Computed values

When CH₂* on CO-precovered Ru(0001), 9.8 CO nm⁻² (1.02 nm² cell) is calculated with rev-vdW-DF2, the d_min(C–Ru), adsorbate C to surface Ru is 2.04 Å, the d_min(H–Ru), adsorbate H to surface Ru is 1.90 Å and the longest C–H bond in the adsorbed species is 1.19 Å.